- AlCo₇ (space group Fm3̄m): GGA-PBEsol (remark: without LO-TO splitting) top optical phonon 387 cm⁻¹
- ordered Ta₀.₅Nb₀.₅Pd (space group P4/mmm): DFT-LDA (remark: without LO-TO splitting) top optical phonon 233 cm⁻¹
- ordered Al₀.₅Ga₀.₅Te (space group Cm): PET-OMat-S+D3(BJ) (machine-learned potential) (remark: without LO-TO splitting) top optical phonon 372 cm⁻¹
- In₂Ir₂B (space group Immm), P = 4.5 GPa: GGA-PBEsol (remark: without LO-TO splitting) top optical phonon 648 cm⁻¹
- MnHgSeTe (space group P3m1): r²SCAN (remark: not the ground state; without LO-TO splitting) top optical phonon 216 cm⁻¹
- Ba₂KO₆At (space group R3̄): HSE (remark: without LO-TO splitting) top optical phonon 675 cm⁻¹
- AlSe (space group C2/m): r2SCAN+D3(BJ) (remark: without LO-TO splitting) top optical phonon 472 cm⁻¹
- PdRu₇ (space group Im3̄m): r²SCAN (remark: without LO-TO splitting) top optical phonon 237 cm⁻¹
- Ga₂Co₃Ge (space group Cmmm), +3.6% [100]/[001] shear strain: r²SCAN (remark: without LO-TO splitting) top optical phonon 273 cm⁻¹
- YCaS₂ (space group P4/mmm): GGA-PBEsol (remark: without LO-TO splitting) top optical phonon 302 cm⁻¹
- Cd2Fe3Si (space group R-3m): HSE12s (remark: without LO-TO splitting) top optical phonon 388 cm⁻¹
- ordered W₀.₅Mo₀.₅Se₂ (space group Cm): HSE06+D3 (remark: without LO-TO splitting) top optical phonon 357 cm⁻¹
- Ge₄SnC₃ (space group P3m1): MACE-MPA-0 (machine-learned potential) (remark: without LO-TO splitting) top optical phonon 633 cm⁻¹
- GaNi₄La (space group Cmmm): PET-OMat-S (machine-learned potential) (remark: without LO-TO splitting) top optical phonon 274 cm⁻¹
- ZnAg₂GeSe₄ (space group I4̄): r²SCAN (remark: without LO-TO splitting) top optical phonon 259 cm⁻¹
- Zn₇S₃Te₄ (space group Imm2), +3% [001]/[100] shear strain: Stillinger-Weber (force field) (remark: without LO-TO splitting) top optical phonon 458 cm⁻¹
- Fe2AlSi (space group P4/mmm), -3.6% biaxial strain in the (100) plane: GGA-PBEsol (remark: without LO-TO splitting) top optical phonon 450 cm⁻¹
- CdPb₃Te₄ (space group Pmmm): BEEF-vdW (remark: without LO-TO splitting) top optical phonon 108 cm⁻¹
- AlAsO₄ (space group Cmmm): SevenNet-0 (machine-learned potential) (remark: without LO-TO splitting) top optical phonon 839 cm⁻¹
- FrK2F3 (space group P-3m1): r²SCAN (remark: without LO-TO splitting) top optical phonon 271 cm⁻¹
- Cu₆AuGe (space group P6̄m2): GGA-PBEsol (remark: without LO-TO splitting) top optical phonon 232 cm⁻¹
- AlPt₂TiCa (space group I4̄m2): GGA-PBEsol (remark: without LO-TO splitting) top optical phonon 333 cm⁻¹
- Rb2AgTlI4 (space group P2/m), on the lattice of Rb2KTlI4: r²SCAN (remark: without LO-TO splitting) top optical phonon 115 cm⁻¹
- delafossite CoPtO₂, (0001) in-plane biaxial strain of -1.2%: r²SCAN (remark: without LO-TO splitting) top optical phonon 734 cm⁻¹ [measured: unstrained CoPtO2 (delafossite, R-3m): highest zone-centre phonon 728 cm⁻¹ (A1g, highest of Raman-active modes only, Raman scattering)]